DFT results

Mg2VN3 (Cc)
functional: DD-r2SCANH
excess of the least direct gap over the band gap by DD-r2SCANH: 0.20 eV